Relaxed structures from a DFT study of interstitial H in amorphous In-Ge oxide (In:Ge = 5:1)

They can include metastable forms and reference structures, such as a clean host or a free molecule. Learned potentials proposed many of the starting structures, and made any amorphous part.

A periodic cell (Ge10HIn50O95, charge +1), relaxed in r2SCAN:
156
Lattice="12.7731 0 0 0 12.7731 0 0 0 12.7731" pbc="T T T"
In 4.146 2.041 0.027
O 7.844 6.536 0.045
O 1.741 6.628 0.105
O 4.749 6.79 0.186
In 6.143 5.109 0.277
O 6.088 1.139 0.428
O 0.462 4.007 0.388
O 4.139 4.188 0.416
In 9.362 4.92 0.508
O 3.128 9.355 0.486
O 10.227 2.996 0.641
O 11.025 6.227 0.709
O 0.861 11.249 0.738
O 12.166 1.038 0.8
O 6.085 8.963 0.792
O 7.588 3.683 0.922
Ge 4.429 8.294 0.961
In 9.118 11.134 1.108
In 8.565 1.829 1.322
In 0.277 5.887 1.352
O 9.372 8.979 1.502
In 2.819 11.255 1.612
In 12.004 2.995 1.748
O 9.671 0.216 1.927
In 7.784 7.618 1.917
In 0.169 9.654 1.9
O 7.277 11.414 2.05
O 1.874 0.48 2.233
O 4.269 2.027 2.191
In 5.99 0.324 2.365
O 8.66 5.8 2.438
O 11.261 10.763 2.388
O 5.782 5.242 2.5
O 0.546 7.686 2.503
In 3.861 4.484 2.614
O 3.922 7.952 2.634
O 4.428 11.693 2.752
In 11.536 0.036 2.887
O 12.223 4.837 3.04
Ge 2.803 1.635 3.133
In 7.476 4.084 3.141
O 2.281 5.864 3.079
O 1.847 9.739 3.249
O 7.284 1.89 3.275
O 2.205 3.286 3.303
Ge 2.159 7.692 3.285
O 9.609 3.528 3.439
O 12.121 1.9 3.462
O 6.763 8.461 3.492
In 10.281 5.521 3.754
In 10.422 9.447 3.786
In 7.111 10.492 3.906
O 10.127 7.513 4.204
In 4.996 7.846 4.468
O 6.308 12.369 4.536
In 0.96 4.555 4.633
O 9.068 10.741 4.562
O 3.463 1.162 4.684
In 4.231 11.946 4.815
O 12.662 12.011 4.782
In 10.693 2.602 4.942
O 10.274 0.507 4.982
O 2.837 7.792 4.95
O 4.784 4.23 5.121
O 7.616 4.753 5.122
O 12.024 9.198 5.114
O 4.853 9.8 5.208
In 1.018 10.206 5.304
In 7.486 1.221 5.37
O 0.586 6.527 5.429
O 12.379 3.409 5.79
Ge 6.09 5.029 5.931
O 10.366 5.482 5.903
O 6.068 6.826 5.925
O 2.619 11.309 5.856
In 11.31 7.408 6.032
Ge 11.532 12.574 5.983
O 7.199 9.846 6.227
In 3.953 2.582 6.277
O 2.208 3.862 6.34
O 8.963 2.586 6.35
Ge 1.88 7.162 6.499
O 5.802 1.625 6.631
In 8.992 10.862 6.687
Ge 5.544 10.029 6.807
O 1.262 8.744 7.019
O 9.539 8.74 6.999
O 8.091 0.012 7.146
In 0.792 2.398 7.142
In 8.859 4.719 7.08
In 7.611 7.828 7.08
O 10.935 11.39 7.137
O 5.068 11.648 7.199
O 11.976 0.981 7.266
O 3.333 6.579 7.281
O 2.619 1.3 7.419
O 6.674 4.577 7.533
In 2.889 12.015 7.785
O 0.912 5.963 7.942
O 5.753 8.752 7.983
In 9.176 1.643 8.233
O 11.349 7.257 8.177
O 0.903 11.532 8.156
In 6.206 0.361 8.264
In 2.639 4.866 8.292
O 4.181 3.436 8.379
O 8.359 6.481 8.445
O 9.949 3.657 8.634
In 1.115 9.618 8.943
In 10.27 8.827 9.043
O 3.269 10.129 8.978
O 8.664 10.336 9.042
In 11.947 12.318 8.965
O 1.19 2.878 9.123
Ge 12.607 6.548 9.138
O 7.316 2.123 9.261
H 7.823 9.896 9.252
In 5.985 3.785 9.382
O 3.907 0.098 9.5
O 10.098 0.384 9.624
In 3.096 2.028 9.636
In 4.601 8.6 9.688
O 11.694 10.246 9.686
O 0.459 7.877 10.062
O 6.842 12.309 10.071
Ge 10.594 4.149 10.181
O 12.047 5.231 10.177
O 2.47 4.647 10.403
In 7.955 6.555 10.58
O 6.645 8.277 10.62
O 3.247 7.496 10.656
In 8.807 11.778 10.664
O 9.653 7.907 10.803
O 5.013 2.39 10.858
O 11.487 2.808 10.861
O 6.277 5.199 10.858
In 3.406 11.369 10.88
O 12.637 0.049 11.009
O 1.534 10.285 10.99
In 0.751 3.591 11.115
O 9.327 4.883 11.107
In 6.785 1.267 11.243
O 5.016 10.13 11.229
O 2.229 2.067 11.713
In 12.319 10.812 11.702
In 1.645 8.357 11.814
In 10.833 1.071 11.916
In 3.324 5.722 11.86
Ge 6.505 9.505 11.889
O 8.7 0.941 12.047
O 7.923 10.455 12.093
O 10.368 11.522 12.148
O 3.264 12.515 12.637
In 10.442 8.016 12.678
O 12.338 8.927 12.73
In 1.22 0.52 12.772

A periodic cell (Ge10HIn50O95, charge +1), relaxed in HSE06:
156
Lattice="12.7731 0 0 0 12.7731 0 0 0 12.7731" pbc="T T T"
In 4.126 2.049 0.005
O 7.825 6.517 0.055
O 1.713 6.646 0.089
O 4.731 6.777 0.216
In 6.141 5.095 0.277
O 6.003 1.089 0.405
O 0.484 4.028 0.38
O 4.133 4.197 0.363
In 9.356 4.936 0.517
O 3.131 9.362 0.496
O 12.164 1.057 0.747
O 10.257 3.05 0.681
O 11.021 6.236 0.703
O 0.852 11.247 0.747
O 6.072 8.964 0.767
O 7.602 3.67 0.939
Ge 4.427 8.296 0.958
In 9.112 11.119 1.091
In 8.663 1.867 1.38
In 0.268 5.898 1.354
O 9.351 8.983 1.408
In 2.818 11.278 1.587
In 12.056 2.989 1.723
O 9.684 0.184 1.929
In 7.806 7.64 1.897
In 0.185 9.644 1.893
O 7.303 11.401 2.076
O 1.883 0.501 2.211
O 4.225 2.108 2.16
In 6.031 0.306 2.338
In 3.826 4.46 2.545
O 5.754 5.179 2.481
O 8.646 5.819 2.458
O 0.572 7.689 2.496
O 11.288 10.724 2.452
O 3.938 7.973 2.635
O 4.411 11.754 2.727
In 11.52 0.012 2.914
O 12.22 4.829 3.035
O 2.294 5.864 3.027
Ge 2.802 1.65 3.118
In 7.455 4.087 3.143
O 7.29 1.87 3.273
O 2.175 3.286 3.308
Ge 2.185 7.678 3.272
O 1.843 9.717 3.272
O 12.086 1.885 3.422
O 9.578 3.53 3.458
O 6.779 8.478 3.474
In 10.275 5.514 3.743
In 10.506 9.485 3.929
In 7.149 10.493 3.926
O 10.305 7.514 4.151
In 5.021 7.867 4.46
O 6.308 12.356 4.535
In 0.947 4.528 4.631
O 9.083 10.726 4.614
O 3.48 1.176 4.657
In 4.234 11.959 4.787
O 12.654 11.972 4.797
In 10.683 2.589 4.923
O 2.871 7.741 4.932
O 10.313 0.504 4.983
O 7.585 4.719 5.13
O 4.772 4.224 5.175
O 4.836 9.802 5.217
O 12.049 9.209 5.276
In 1.058 10.195 5.315
In 7.449 1.23 5.382
O 0.623 6.499 5.431
O 12.367 3.376 5.775
O 2.636 11.337 5.844
O 10.325 5.493 5.889
O 6.086 6.827 5.907
Ge 6.077 5.031 5.951
In 11.375 7.343 6.027
Ge 11.545 12.563 5.997
O 7.18 9.854 6.232
In 3.94 2.577 6.281
O 2.185 3.838 6.339
O 8.959 2.567 6.356
Ge 1.926 7.139 6.487
O 5.785 1.613 6.644
In 8.963 10.861 6.733
Ge 5.531 10.039 6.806
O 1.363 8.73 7.014
O 9.482 8.749 7.037
In 0.789 2.392 7.144
In 8.844 4.707 7.077
In 7.581 7.828 7.116
O 8.075 0.019 7.152
O 10.897 11.416 7.152
O 5.066 11.643 7.234
O 12.025 0.947 7.271
O 3.343 6.514 7.277
O 2.611 1.295 7.411
O 6.67 4.581 7.545
In 2.876 12.015 7.779
O 0.915 5.97 7.935
O 5.726 8.754 7.972
O 0.898 11.498 8.147
In 9.145 1.651 8.247
O 11.372 7.285 8.16
In 6.209 0.362 8.272
In 2.61 4.836 8.295
O 4.167 3.43 8.399
O 8.338 6.471 8.452
O 9.926 3.66 8.646
In 1.133 9.601 8.931
In 10.262 8.824 9.038
O 3.264 10.128 8.986
In 11.939 12.286 8.957
O 1.209 2.898 9.113
Ge 12.613 6.554 9.125
O 8.662 10.348 9.077
O 7.306 2.132 9.27
H 7.835 9.895 9.292
In 5.973 3.783 9.386
O 3.854 0.087 9.504
O 10.094 0.395 9.619
In 3.092 2.015 9.629
In 4.606 8.62 9.692
O 11.683 10.234 9.685
O 0.48 7.875 10.043
O 12.033 5.241 10.145
O 6.854 12.351 10.079
Ge 10.589 4.161 10.18
O 2.425 4.703 10.407
In 7.951 6.552 10.585
O 6.651 8.293 10.625
O 3.276 7.529 10.688
In 8.801 11.799 10.668
O 9.65 7.903 10.793
O 5.016 2.377 10.851
O 11.488 2.83 10.867
O 6.301 5.18 10.862
In 3.388 11.358 10.871
O 12.625 0.027 10.986
O 1.521 10.279 10.984
In 0.756 3.603 11.109
O 9.342 4.899 11.119
O 5.017 10.149 11.211
In 6.793 1.285 11.272
O 2.219 2.065 11.695
In 12.308 10.805 11.689
In 1.646 8.367 11.805
In 10.838 1.067 11.876
In 3.304 5.746 11.864
Ge 6.496 9.525 11.882
O 8.71 0.989 12.078
O 7.883 10.51 12.09
O 10.358 11.527 12.137
O 3.218 12.501 12.609
In 1.207 0.512 12.748
In 10.458 8.012 12.655
O 12.333 8.942 12.725

A periodic cell (Ge10HIn50O95, charge -1), relaxed in r2SCAN:
156
Lattice="12.7731 0 0 0 12.7731 0 0 0 12.7731" pbc="T T T"
O 1.688 6.602 0.041
O 7.868 6.458 0.055
H 3.965 9.272 0.112
In 6.173 5.027 0.304
O 5.905 0.965 0.351
O 0.576 4.04 0.409
O 4.129 4.147 0.384
O 4.773 6.658 0.391
In 9.359 4.919 0.53
O 12.221 1.236 0.565
O 10.308 3.094 0.698
O 11.04 6.21 0.75
O 6.308 8.838 0.797
O 2.135 9.45 0.942
O 0.449 11.568 0.871
O 7.609 3.609 0.976
Ge 4.59 8.263 0.992
In 9.181 11.126 1.065
In 0.318 5.905 1.396
O 9.352 8.985 1.375
In 8.819 1.847 1.51
In 2.654 11.352 1.616
In 12.105 3.021 1.736
In 0.224 9.569 1.839
O 9.915 0.141 1.874
In 7.85 7.64 1.916
O 7.37 11.437 2.072
O 4.213 2.022 2.162
In 6.012 0.293 2.316
O 1.784 0.475 2.347
O 11.298 10.612 2.419
O 5.765 5.152 2.526
O 8.634 5.805 2.485
In 11.965 12.685 2.474
In 3.816 4.492 2.552
O 0.489 7.636 2.596
O 3.942 8.095 2.642
O 4.363 11.719 2.679
O 2.29 5.905 3.003
O 12.237 4.807 3.063
Ge 2.792 1.64 3.158
In 7.456 4.053 3.165
O 7.349 1.817 3.262
O 2.175 3.29 3.301
Ge 2.145 7.765 3.326
O 12.052 1.778 3.361
O 9.584 3.518 3.415
O 6.805 8.484 3.507
O 1.728 9.626 3.554
In 10.299 5.539 3.725
In 7.219 10.499 3.928
In 10.574 9.546 4.013
O 10.345 7.545 4.11
In 5.035 7.87 4.461
O 6.301 12.335 4.51
In 0.98 4.589 4.64
O 3.511 1.179 4.683
O 9.111 10.765 4.697
O 12.523 11.97 4.703
In 4.228 11.914 4.754
In 10.699 2.57 4.867
O 2.946 7.611 4.957
O 10.046 0.594 5.093
O 7.591 4.75 5.13
O 4.765 4.234 5.152
O 4.75 9.791 5.259
In 7.571 1.148 5.376
O 0.627 6.544 5.458
O 11.979 9.245 5.491
In 0.971 10.262 5.474
O 12.381 3.379 5.715
O 2.582 11.449 5.82
Ge 6.07 5.039 5.946
O 10.338 5.475 5.871
O 6.071 6.831 5.935
Ge 11.398 12.593 5.877
In 11.286 7.357 6.084
O 7.15 9.835 6.209
In 3.974 2.575 6.281
O 2.198 3.841 6.321
O 8.944 2.641 6.369
Ge 1.961 7.153 6.504
O 5.829 1.614 6.617
Ge 5.514 10.031 6.819
In 8.939 10.805 6.844
O 9.495 8.611 6.928
In 0.767 2.391 7.115
In 8.84 4.721 7.078
O 1.445 8.748 7.06
O 10.901 11.421 7.087
O 8.076 0.023 7.191
O 11.978 0.961 7.179
In 7.56 7.835 7.167
O 5.066 11.651 7.236
O 2.603 1.316 7.44
O 3.345 6.529 7.372
O 6.651 4.587 7.547
In 2.896 12.025 7.771
O 0.871 5.935 7.948
O 5.683 8.72 7.967
O 0.899 11.466 8.04
In 9.18 1.677 8.222
O 11.358 7.278 8.236
In 6.215 0.388 8.28
In 2.583 4.817 8.302
O 4.186 3.434 8.369
O 8.338 6.44 8.476
O 10.007 3.692 8.616
In 11.909 12.254 8.848
O 8.733 10.293 8.913
In 10.196 8.824 9.031
In 1.129 9.62 8.977
O 3.287 10.148 9.017
O 1.208 2.985 9.077
Ge 12.634 6.574 9.172
O 7.355 2.161 9.284
In 5.984 3.779 9.394
O 3.896 0.111 9.491
O 10.086 0.413 9.618
In 3.105 2.044 9.597
O 11.736 10.203 9.643
In 4.631 8.623 9.723
O 0.574 7.869 10.073
O 6.852 12.369 10.087
Ge 10.615 4.173 10.177
O 12.052 5.283 10.239
O 2.499 4.712 10.421
In 8.778 11.623 10.469
In 7.952 6.517 10.602
O 6.591 8.192 10.682
O 12.617 0.032 10.848
O 5.044 2.376 10.838
O 11.524 2.838 10.845
O 9.64 7.859 10.797
O 6.261 5.176 10.886
O 3.326 7.626 10.852
In 3.448 11.377 10.855
O 1.53 10.371 11.02
In 0.773 3.675 11.121
O 9.327 4.845 11.113
In 6.859 1.295 11.303
O 5.092 10.188 11.255
O 2.245 2.094 11.617
In 12.257 10.824 11.666
In 10.773 1.066 11.779
In 3.352 5.772 11.897
In 1.613 8.425 11.908
Ge 6.571 9.477 11.888
O 10.323 11.58 12.029
O 7.943 10.485 12.058
O 8.707 1.088 12.201
In 1.16 0.522 12.496
O 3.135 12.489 12.613
In 10.441 7.969 12.662
O 12.272 8.946 12.652
In 4.118 2.028 12.763

A periodic cell (Ge10HIn50O95, charge -1), relaxed in HSE06:
156
Lattice="12.7731 0 0 0 12.7731 0 0 0 12.7731" pbc="T T T"
O 7.848 6.452 0.067
O 1.713 6.642 0.09
H 3.914 9.194 0.127
O 5.91 0.969 0.347
In 6.172 5.004 0.303
O 0.552 4.068 0.384
O 4.117 4.136 0.369
O 4.777 6.619 0.394
O 12.192 1.262 0.509
In 9.355 4.948 0.541
O 10.293 3.139 0.749
O 11.032 6.239 0.724
O 6.283 8.825 0.792
O 0.412 11.604 0.849
O 2.147 9.543 0.936
O 7.623 3.623 0.992
Ge 4.585 8.215 1.003
In 9.121 11.125 1.022
O 9.328 9.005 1.319
In 0.285 5.919 1.374
In 8.82 1.852 1.472
In 2.672 11.424 1.58
In 12.11 3.027 1.71
O 9.883 0.118 1.825
In 7.857 7.655 1.905
In 0.27 9.578 1.86
O 4.215 2.01 2.14
O 7.353 11.435 2.082
In 6.02 0.3 2.313
O 1.796 0.487 2.339
In 11.925 12.673 2.416
In 3.808 4.486 2.527
O 5.758 5.092 2.519
O 8.648 5.836 2.5
O 11.351 10.589 2.46
O 0.535 7.626 2.56
O 3.942 8.052 2.65
O 4.356 11.758 2.679
O 12.241 4.809 3.048
Ge 2.812 1.636 3.15
O 2.306 5.878 3.054
In 7.477 4.062 3.168
O 7.372 1.812 3.254
O 12.022 1.751 3.296
O 2.196 3.279 3.297
Ge 2.151 7.725 3.365
O 9.588 3.558 3.466
O 6.805 8.501 3.492
O 1.724 9.558 3.6
In 10.31 5.553 3.747
In 7.229 10.505 3.936
O 10.427 7.556 4.106
In 10.622 9.562 4.061
In 5.048 7.891 4.47
O 6.304 12.334 4.513
In 0.995 4.589 4.627
O 3.524 1.18 4.675
O 9.114 10.734 4.703
In 4.231 11.92 4.748
O 12.557 11.949 4.732
In 10.719 2.549 4.835
O 2.981 7.59 4.98
O 10.1 0.59 5.104
O 7.577 4.739 5.137
O 4.766 4.236 5.202
O 4.778 9.806 5.266
In 7.556 1.168 5.373
O 0.66 6.537 5.461
In 0.993 10.246 5.49
O 11.99 9.251 5.556
O 12.405 3.345 5.671
O 2.612 11.428 5.831
O 10.325 5.505 5.89
O 6.09 6.837 5.931
Ge 11.443 12.591 5.889
Ge 6.073 5.047 5.964
In 11.293 7.362 6.102
O 7.156 9.839 6.235
In 3.974 2.576 6.287
O 2.195 3.835 6.325
O 8.948 2.629 6.37
Ge 1.982 7.141 6.516
O 5.827 1.61 6.613
Ge 5.523 10.04 6.831
In 8.95 10.802 6.84
O 9.487 8.605 6.944
In 0.783 2.392 7.104
In 8.837 4.713 7.071
O 1.472 8.734 7.072
O 10.893 11.441 7.093
O 8.083 0.027 7.166
O 12.037 0.938 7.188
In 7.555 7.842 7.19
O 5.069 11.643 7.277
O 2.613 1.313 7.428
O 3.345 6.506 7.399
O 6.66 4.588 7.557
In 2.886 12.023 7.774
O 0.877 5.944 7.952
O 5.67 8.726 7.973
O 0.905 11.442 8.053
In 6.247 0.382 8.25
In 9.165 1.681 8.22
O 11.377 7.298 8.246
In 2.572 4.805 8.31
O 4.178 3.431 8.393
O 8.32 6.448 8.488
O 9.97 3.695 8.633
In 11.91 12.229 8.841
O 8.745 10.293 8.902
In 10.195 8.821 9.034
In 1.133 9.604 8.982
O 3.277 10.133 9.031
O 1.22 2.984 9.066
Ge 12.645 6.578 9.174
O 7.34 2.148 9.272
In 5.984 3.769 9.394
O 3.817 0.095 9.511
O 10.076 0.406 9.593
In 3.098 2.032 9.592
In 4.618 8.623 9.728
O 11.732 10.194 9.65
O 0.585 7.862 10.085
O 6.855 12.372 10.061
Ge 10.603 4.186 10.178
O 12.045 5.278 10.21
O 2.45 4.755 10.428
In 8.767 11.608 10.444
In 7.945 6.523 10.612
O 6.574 8.199 10.692
O 12.595 0.016 10.832
O 5.043 2.353 10.834
O 11.507 2.851 10.843
O 9.622 7.884 10.805
O 6.294 5.142 10.89
O 3.331 7.631 10.874
In 3.417 11.359 10.854
O 1.512 10.365 11.021
In 0.761 3.673 11.104
O 9.345 4.88 11.126
In 6.847 1.273 11.291
O 5.05 10.176 11.281
O 2.23 2.105 11.607
In 10.762 1.05 11.724
In 12.243 10.821 11.669
In 3.325 5.776 11.909
In 1.622 8.441 11.924
Ge 6.534 9.479 11.896
O 7.877 10.524 12.045
O 10.292 11.565 11.998
O 8.71 1.138 12.168
In 1.131 0.536 12.461
In 10.457 7.997 12.648
O 3.109 12.519 12.58
In 4.115 2.023 12.749
O 12.285 8.963 12.672

A periodic cell (Ge10HIn50O95, charge -1), relaxed in r2SCAN:
156
Lattice="12.7731 0 0 0 12.7731 0 0 0 12.7731" pbc="T T T"
O 7.897 6.421 0.058
O 1.812 6.641 0.098
O 4.789 6.808 0.228
In 6.181 5.064 0.289
O 5.942 1.083 0.354
O 0.569 4.013 0.387
O 4.147 4.207 0.372
In 9.404 4.883 0.546
O 3.128 9.392 0.503
O 12.244 1.068 0.674
O 10.338 3.017 0.682
O 11.071 6.194 0.772
O 6.088 9.029 0.791
Ge 4.454 8.339 0.95
O 0.679 11.295 0.927
O 7.641 3.64 0.957
In 9.074 11.151 1.049
O 9.281 9.001 1.243
In 0.345 5.887 1.334
In 8.75 1.842 1.445
In 12.131 2.982 1.736
In 2.738 11.263 1.681
In 7.799 7.643 1.827
O 9.842 0.152 1.878
In 0.087 9.542 1.968
O 7.313 11.495 2.107
O 4.226 2.082 2.174
In 5.996 0.387 2.329
O 1.808 0.493 2.264
O 5.792 5.203 2.481
O 8.673 5.843 2.464
O 0.62 7.626 2.531
O 11.198 10.643 2.498
In 3.868 4.466 2.582
O 3.949 8.015 2.647
In 11.828 12.707 2.605
O 4.375 11.812 2.758
O 12.29 4.819 3.025
Ge 2.776 1.646 3.123
In 7.507 4.111 3.147
O 2.365 5.874 3.14
O 7.373 1.909 3.229
O 2.16 3.295 3.262
Ge 2.218 7.71 3.341
O 1.79 9.719 3.317
O 12.076 1.808 3.402
O 9.639 3.571 3.408
O 6.86 8.44 3.463
In 10.352 5.58 3.677
In 6.976 10.525 3.889
O 10.432 7.6 4.014
In 10.362 9.618 4.106
In 5.09 7.915 4.45
O 6.325 12.504 4.484
In 1.001 4.589 4.623
O 3.42 1.217 4.692
O 12.48 12.032 4.744
O 8.807 10.674 4.828
In 10.704 2.602 4.88
In 4.291 12.045 4.861
O 10.022 0.592 5.011
O 2.925 7.779 5.012
O 5.124 9.954 4.996
O 4.778 4.26 5.123
O 7.611 4.815 5.113
In 7.615 1.188 5.352
O 0.621 6.568 5.41
O 11.965 9.296 5.377
In 0.939 10.314 5.401
O 12.41 3.386 5.72
O 10.377 5.5 5.819
O 2.64 11.286 5.803
Ge 6.088 5.061 5.93
Ge 11.308 12.602 5.921
O 5.994 6.853 5.986
In 11.233 7.417 6.043
In 3.98 2.607 6.274
O 2.212 3.886 6.333
O 8.973 2.651 6.357
Ge 1.857 7.205 6.513
O 5.84 1.677 6.599
O 9.435 8.591 6.943
O 6.92 9.701 6.903
Ge 5.147 9.903 6.876
In 8.761 10.757 6.962
In 0.766 2.354 7.099
In 8.904 4.721 7.062
O 1.327 8.784 7.061
O 10.767 11.424 7.091
O 4.955 11.72 7.074
O 8.063 0.05 7.191
O 11.876 0.997 7.193
O 2.604 1.301 7.4
In 7.499 7.725 7.369
O 6.681 4.626 7.529
O 3.28 6.694 7.478
In 2.819 11.997 7.765
O 0.885 5.97 7.918
O 0.775 11.523 7.963
In 6.161 0.338 8.191
In 9.146 1.674 8.243
O 11.424 7.354 8.155
In 2.545 4.793 8.314
O 4.174 3.457 8.359
O 8.572 6.327 8.503
O 10.057 3.631 8.604
In 4.032 8.265 8.836
O 5.985 7.585 8.861
In 11.826 12.267 8.88
In 0.936 9.68 8.969
O 3.051 10.14 8.983
O 8.824 10.315 9.036
O 1.23 2.944 9.06
Ge 12.599 6.568 9.146
In 10.179 8.781 9.051
O 7.346 2.196 9.287
In 5.989 3.812 9.364
O 3.791 0.018 9.518
In 3.124 1.987 9.596
O 10.067 0.426 9.663
H 6.373 8.013 9.703
O 11.707 10.211 9.675
O 6.804 12.389 10.011
O 0.5 7.861 10.073
Ge 10.646 4.107 10.172
O 12.078 5.219 10.162
O 2.485 4.673 10.422
In 8.736 11.673 10.541
In 8.071 6.439 10.613
O 3.275 7.551 10.607
O 9.944 7.614 10.749
O 5.002 2.377 10.797
O 11.564 2.785 10.864
O 6.317 5.151 10.901
O 7.211 8.343 10.869
In 3.48 11.209 10.886
O 12.613 12.76 10.931
In 0.795 3.599 11.112
O 9.367 4.74 11.145
O 5.044 9.946 11.063
O 1.481 10.314 11.065
In 6.829 1.293 11.25
O 2.24 2.038 11.65
In 12.262 10.77 11.717
In 10.802 1.03 11.842
In 3.416 5.8 11.797
In 1.698 8.369 11.797
Ge 6.521 9.571 11.852
O 10.329 11.502 12.081
O 8.701 1.032 12.15
O 7.699 10.811 12.158
In 1.225 0.425 12.591
O 3.178 12.399 12.628
In 4.123 2.077 12.75
In 10.487 7.956 12.66
O 12.368 8.892 12.757

A periodic cell (Ge10HIn50O95, charge -1), relaxed in HSE06:
156
Lattice="12.7731 0 0 0 12.7731 0 0 0 12.7731" pbc="T T T"
O 7.884 6.426 0.084
O 1.764 6.634 0.052
O 4.147 4.212 0.348
In 6.178 5.07 0.29
O 4.752 6.787 0.258
O 5.967 1.09 0.356
O 0.541 4.01 0.386
O 3.134 9.376 0.523
In 9.406 4.907 0.561
O 12.184 1.025 0.708
O 10.315 3.042 0.731
O 11.068 6.216 0.753
O 6.074 9.01 0.771
O 0.802 11.26 0.871
O 7.644 3.662 0.969
Ge 4.452 8.325 0.974
In 9.022 11.142 1.011
In 0.328 5.891 1.328
O 9.293 9.012 1.264
In 8.713 1.855 1.396
In 2.825 11.316 1.559
In 12.121 2.973 1.726
In 7.825 7.64 1.847
O 9.735 0.136 1.887
In 0.165 9.583 1.954
O 7.279 11.465 2.096
O 1.886 0.557 2.161
O 4.266 2.112 2.155
In 6.015 0.386 2.329
In 3.858 4.492 2.54
O 5.79 5.172 2.478
O 8.695 5.846 2.481
O 0.639 7.637 2.478
O 11.269 10.66 2.521
O 3.949 8.009 2.664
O 4.371 11.832 2.738
In 11.64 12.742 2.729
O 12.287 4.821 3.021
Ge 2.824 1.668 3.094
O 2.36 5.877 3.119
O 7.376 1.915 3.233
In 7.519 4.117 3.152
O 2.201 3.306 3.27
O 12.081 1.828 3.399
Ge 2.208 7.705 3.356
O 6.844 8.444 3.441
O 1.78 9.64 3.396
O 9.641 3.593 3.472
In 10.36 5.576 3.716
In 6.993 10.522 3.892
O 10.409 7.594 4.048
In 10.399 9.607 4.08
In 5.093 7.92 4.459
O 6.319 12.502 4.471
In 1.003 4.583 4.615
O 3.441 1.211 4.661
O 8.826 10.625 4.817
In 4.28 12.028 4.838
O 12.522 12.011 4.775
In 10.709 2.597 4.9
O 10.13 0.567 4.975
O 2.949 7.73 5.018
O 5.148 9.957 4.992
O 7.598 4.777 5.128
O 4.775 4.263 5.178
In 7.553 1.222 5.361
O 0.643 6.556 5.395
O 11.943 9.297 5.414
In 0.952 10.268 5.381
O 12.419 3.377 5.716
O 2.636 11.281 5.79
O 10.355 5.518 5.857
Ge 6.093 5.061 5.951
O 6.023 6.85 5.975
Ge 11.37 12.593 5.953
In 11.174 7.441 6.077
In 3.968 2.604 6.273
O 2.207 3.883 6.34
O 8.977 2.617 6.366
Ge 1.863 7.191 6.503
O 5.823 1.673 6.612
O 6.928 9.708 6.918
Ge 5.155 9.906 6.872
In 8.776 10.751 6.949
O 9.424 8.588 6.983
O 1.335 8.77 7.049
In 0.776 2.365 7.104
In 8.895 4.708 7.081
O 10.763 11.449 7.113
O 4.953 11.717 7.06
O 8.053 0.048 7.16
O 11.928 0.986 7.21
O 2.599 1.304 7.375
In 7.49 7.732 7.394
O 6.687 4.613 7.542
O 3.262 6.686 7.496
In 2.808 12.005 7.734
O 0.881 5.962 7.906
O 0.785 11.531 8.004
In 6.158 0.311 8.174
O 11.422 7.366 8.176
In 9.111 1.66 8.255
In 2.538 4.785 8.315
O 4.164 3.455 8.382
O 8.547 6.323 8.516
O 10.016 3.615 8.636
O 5.954 7.586 8.844
In 4.01 8.257 8.82
In 11.833 12.265 8.897
In 0.942 9.676 8.956
O 3.055 10.137 8.951
O 8.844 10.325 9.025
O 1.242 2.93 9.067
Ge 12.608 6.563 9.134
In 10.19 8.795 9.073
O 7.324 2.186 9.287
In 5.983 3.806 9.372
O 3.784 0.025 9.476
In 3.121 1.98 9.601
O 10.068 0.422 9.651
H 6.332 7.978 9.7
O 11.721 10.215 9.683
O 6.829 12.394 9.989
O 12.07 5.212 10.13
O 0.521 7.853 10.051
Ge 10.641 4.108 10.181
O 2.45 4.706 10.418
In 8.744 11.662 10.527
In 8.077 6.444 10.63
O 3.297 7.565 10.616
O 4.997 2.356 10.801
O 9.903 7.675 10.783
In 3.461 11.222 10.83
O 11.556 2.795 10.889
O 6.351 5.124 10.908
O 7.139 8.305 10.869
O 1.492 10.297 11.036
O 12.612 12.765 10.954
In 0.795 3.602 11.113
O 5.036 10.004 11.08
In 6.821 1.273 11.236
O 9.394 4.775 11.165
O 2.231 2.051 11.662
In 12.285 10.785 11.713
In 10.806 1.009 11.83
In 3.391 5.81 11.797
In 1.709 8.373 11.781
Ge 6.493 9.556 11.843
O 8.708 1.057 12.123
O 7.704 10.771 12.122
O 10.324 11.498 12.074
O 3.189 12.439 12.544
In 1.212 0.467 12.651
In 4.135 2.079 12.744
In 10.507 7.986 12.675
O 12.363 8.934 12.759
